Calculations on gaseous Al(CH3CH(CH2)CH3)2F (10 Pa mixed with 100 Pa of N₂) with unimolecular rate theory on CCSD(T)//PBE0-D3(BJ) (remark: the same calculation in ωB97M-V missed its lab check on main-group rates) yield a base-10 logarithm of the total one-step unimolecular dissociation rate in s⁻¹ at 100 °C of -4.8, a base-10 logarithm of the total one-step unimolecular dissociation rate in s⁻¹ at 200 °C of -1.0, a base-10 logarithm of the total one-step unimolecular dissociation rate in s⁻¹ at 300 °C of 1.4, a base-10 logarithm of the total one-step unimolecular dissociation rate in s⁻¹ at 400 °C of 3.2 and a T(k_tot = 0.01 s⁻¹) for one-step unimolecular decomposition of 170 °C.
Calculations on an O atom (bonded to H and O, and to Ir of the surface) of intact adsorbed H2O2 on bare Ir(111) (coverage 0.98 per nm²) with r2SCAN ΔSCF on r2SCAN+rVV10 geometries (remark: not checked against measurements; at best metastable, as a reacted form is lower) yield an O 1s core-level shift relative to O bonded to H and O in gas-phase H₂O₂ (adsorbate-free surface's work function added) of -2.16 eV, an initial-state part of the O 1s shift (relative to O bonded to H and O in gaseous H2O2, after adding the adsorbate-free surface's work function) of 2.30 eV and a final-state (screening) part of the O 1s shift (relative to O bonded to H and O in gaseous H2O2, after adding the adsorbate-free surface's work function) of -4.46 eV.
Calculations on the reaction Al(C2H5)2(Cp)* → Al(C2H5)2* + (Cp)* on Al/Rh-terminated RhAl(110) with rev-vdW-DF2 (remark: this method missed its lab check) yield an activation energy (E_a) relative to the adsorbed reactant state of 0.66 eV and a transition-state energy referenced to the vapour-phase reactant of -1.93 eV.
Calculations on Si(OEt)4 adsorbed on Ge(100)-(2×1), with one H on each dimer atom (coverage 0.78 per nm², intact) with r2SCAN+rVV10 yield an adsorption-induced deformation energy of the surface of 0.00 eV, an adsorbate contribution to the deformation energy of 0.03 eV, an interaction energy of the deformed adsorbate and surface of -0.58 eV and a nonlocal dispersion contribution to the adsorption energy of -0.45 eV.